Calculations on Mg2SiGeO6 (R3) with PBEsol yield a computed band gap E_g of 4.7 eV. With HSE06, we obtain for Ni2AgAl (Fmmm, #69) a computed band gap E_g of 0.0 eV. Calculations on Mg4Bi2AsPO12 (Amm2) with r²SCAN yield a computed band gap E_g of 4.2 eV. With rev-vdW-DF2, we obtain for Ti4ZnInO2 (P-6m2) (+2.4% biaxial strain in the (10-10) plane) a computed band gap E_g of 0.0 eV.